First-principles data

- trigonal lead tantalum titanium oxide (Pb3TaTi2O9) (space group P-3m1, trigonal): SCAN (remark: doubtful: it includes the strain energy of another functional's geometry) ΔH_f -2.51 eV per atom
- rhombohedral Nb-V-Ru-Sn compound NbVRu3Sn2 (space group R3m, rhombohedral): r2SCAN ΔH_f -0.32 eV per atom
- trigonal Na2BeGeP2 (space group P3m1, trigonal): r2SCAN ΔH_f -0.46 eV per atom
- monoclinic Cd4HgTe2Se3 (space group Cm, monoclinic): SevenNet-l3i5 (machine-learned potential) ΔH_f -0.47 eV per atom
- triclinic C22H15Br2O6P (space group P1, triclinic): PBEsol+D3(BJ) (remark: doubtful: it includes the strain energy of another functional's geometry) ΔH_f -0.21 eV per atom
- Zr6Co4Si3Ge3 (space group Amm2): PBEsol ΔH_f -0.87 eV per atom
- monoclinic NaSnF2Br (space group P2_1/m, monoclinic): LDA (remark: doubtful: it includes the strain energy of another functional's geometry) ΔH_f -2.26 eV per atom
- TaV3Ir2Co4 (space group Cmmm): SevenNet-0 (machine-learned potential) ΔH_f -0.27 eV per atom
- trigonal ZnGeSb (space group P-3m1, trigonal): PBEsol ΔH_f 0.12 eV per atom
- tetragonal TiNbW2Ru4Co8 (space group I4mm, tetragonal): r2SCAN ΔH_f 0.01 eV per atom
- trigonal Zr-Ta-Ga compound Zr3TaGa2 (space group P-3m1, trigonal): PET-OMat-S (machine-learned potential) ΔH_f -0.37 eV per atom
- Ni2AuAgSn4 (space group P2/m): HSE06 ΔH_f -0.17 eV per atom